DFT (PBE) predicts that AlInScN₃ (I4mm) (+1% (001) biaxial strain) has a calculated band-gap energy of 0.92 eV.
r2SCAN meta-GGA predicts that C49 hafnium digermanide (-1% (001) biaxial strain) has a longest Ge bond length in the first coordination shell of 2.852 Å and a lattice strain Δd/d0 of the (001) planes of 0.621 %.
r2SCAN meta-GGA gives MgZnGe4O10 (Amm2) a calculated smallest direct gap of 2.858 eV.
PET-OMat-S (machine-learned potential) gives InGaPSb (P3m1) (remark: without LO-TO splitting) a highest phonon wavenumber at q = 0 (without LO–TO splitting) of 309 1/cm.
DFT (PBEsol) predicts that Ag₇InO₄ (C2/m) has an E_form of -0.14 eV/atom.
LDA (VWN) gives Nb₅HfN₆ (Cmmm) a density of states within about 0.4 eV of the Fermi energy of 0.444 states/eV per atom.
DFT (PBEsol) predicts that Ta₂ScYO₈ (P2) (uniaxial strain ∥ [010]: +2%, transverse dimensions constant) has a mean nearest-neighbour (NN) spacing of 1.971 Å, a shortest center-to-vertex distance in the Ta coordination polyhedron of 1.896 Å and a longest Ta bond length in the first coordination shell of 2.178 Å.
r2SCAN meta-GGA predicts that InIrAs (F-43m) has an a of 6.188 Å, a calculated density of 10.71 g cm⁻³ and a mean nearest-neighbour (NN) spacing of 2.679 Å.
DFT (PBEsol) predicts that V₂Ti₂HfN₅ (R-3m) has a mean atomic volume of 9.4 Å^3/atom.
DFT (PBE) predicts that titanium orthosilicate (TiSiO₄) (P321) has an E_form of -2.82 eV/atom.
DFT-LDA predicts that MoCaS₂Cl (I-4m2) (under uniaxial strain of -3% in the [100] direction) (remark: doubtful) has a strain-induced change in total energy of 4.549 meV per atom.
PET-MAD-S 1.6 (machine-learned potential) predicts that Mg₃SeTe₂ (P3m1) has an E_form of -1.19 eV/atom.